According to r2SCAN+rVV10, a surface F atom (bonded to Al; 0.1 Å below the adsorbate-free surface's top heavy atom; one of 2 alike) beside reacted SiH2Cl2 (split into ClH2Si (on Al and F) and Cl (on Al)) on AlN(0001) with 0.75 F per top-layer Al atom (coverage 1.00 per nm²) (remark: the slab has an unscreened polarization field; other products may be lower) has a bond length F-Al of 1.67 Å.

At the r2SCAN level, Ru_Cu at the Al-terminated θ-CuAl2(001)/O-terminated α-quartz SiO2(0001) coincidence interface (one solute atom per 1.08 nm², matched at 3:5 surface cells, rotated by 15°, SiO2 strained by 3.5% and -0.4%) (remark: this method missed its lab check; an idealized interface, with no sites tried inside the SiO2; the partner has distorted; the conductor would break within itself first; the fracture surfaces are metastable; the bare oxygen-rich face may have a lower form) shows a Rice-Wang change in the work of separation per solute atom (negative if embrittling) (solute on the CuAl2 fracture surface) of 0.36 eV and a change in the work of separation per area (solute on the CuAl2 fracture surface) of 0.05 J/m².